Calculated properties

Nb migration by the vacancy mechanism in NiAl (space group Pm-3m) (on Al's site, paired with a vacancy of Al) was studied in optB86b-vdW on r²SCAN geometries (remark: not checked against measurements; in the lowest pair an atom of Ni has filled the Al vacancy and left its own site empty), where its binding energy of the solute–vacancy pair (positive values mean binding) equals 0.34 eV. Interstitial Mg in Ta4N5 (space group I4/m) was studied in r2SCAN, where its QTAIM atomic charge q(Mg) equals 1.72 e, its atomic magnetic moment of magnesium equals 0 μB, its trace of the relaxation volume tensor equals 4.8 Å^3 and its d_min(Mg-N) equals 2.13 angstrom. Within r²SCAN ΔSCF, an O atom (bonded to 2 Ta at 1.88 to 1.97 Å with an angle of 138°; 2.5 Å from the defect's centre; 4.1 Å into the amorphous Ta2O5 from the electrode's outer plane) at interstitial O (1.8 Å into the amorphous Ta2O5 from the electrode's outer plane) in a stack of amorphous Ta2O5 between TiN(001) electrodes with 5.2 more O per nm² (remark: atoms' shifts narrowly missed their lab check; one small model of the interface; includes a wider rearrangement of the stack; the shift's zero is unsure by a few tenths of an eV) is found to have an O 1s core-level shift relative to the mean binding energy 3 to 5.5 Å from the metal in defect-free amorphous Ta2O5 of -0.21 eV. a shorted capacitor of polar (Pca21) Hf0.5Zr0.5O2 (001) between Ta-ended TaN(111) electrodes (8 cation planes thick, ordered alloy, rock-salt TaN strained to fit the film, abrupt single-domain model, polarization counted from cubic fluorite, with 1/2 O removed for each outermost cation at its top interface, polarized toward the top interface) was studied in spin-polarized r²SCAN+rVV10 on geometries relaxed without spin (remark: not checked against measurements; an electrode reconstructed; an electrode reconstructed in the reference capacitor; includes any change in the interface's reconstruction), where its ΔE vs. stoichiometric interface (ref. O2, 0 K, no correction) equals 5.51 eV per O removed. F⁻-induced cleavage of the Si-C bond of SiF3-CH2F in water (cluster model of an as-deposited or plasma-treated low-k film) (3 extra explicit H2O, [etchant] = 1 M, associative pathway) was studied in LC-ωPBE-D3(BJ)/SMD//B3LYP-D4 (remark: this method missed its lab check), where its relative free energy ΔG of the adduct IM1 at 25 °C (separated reactants taken as zero) equals -27.6 kJ mol⁻¹, its ΔG of TS2 vs. separated reactants (Si–O formation, 25 °C) equals -6.9 kJ mol⁻¹, its second-intermediate free energy referenced to the free reactants (adduct, 25 °C) equals -15.7 kJ mol⁻¹, its G_rel(TS3) referenced to separated reactants, Si-C bond cleavage plus H transfer, 25 °C equals 92.5 kJ mol⁻¹ and its ΔG of the product complex vs. separated reactants (25 °C) equals -130.8 kJ mol⁻¹. Within ωB97M-V//r²SCAN+rVV10, MoO2Cl2 on GaAs(110) where each outermost Ga holds one OH and each outermost As holds one H (non-dissociative adsorption, θ = 0.74 nm⁻²) (remark: not checked against measurements; the surface is metastable, as it has a lower form; at best metastable, as a reacted form is lower in r2SCAN+rVV10) is found to have an adsorption energy (negative if bound) of -1.23 eV. Within r²SCAN+rVV10, Re adatom on free-standing single-layer hexagonal BN with a four-atom vacancy (one N plus its three nearest neighbours) whose 6 rim atoms are singly H-terminated (remark: not checked against measurements; a trap on the path costs more to leave; assumes that the spin changes freely) is found to have a penetration barrier through the sheet from the landing site of 1.35 eV. Within r²SCAN+rVV10, Al_n (n = 2) on bare rutile-phase TiO2(110) (most stable cluster geometry obtained, surface reaction not included) (remark: this method missed its lab check; an atom lies within the surface; the lowest form lies wholly beneath the top layer; depends on the slab's thickness) is found to have a formation energy per atom relative to the bulk metal of -1.26 eV and a per-atom atomization energy of the supported cluster, to free atoms and the bare surface of 5.00 eV.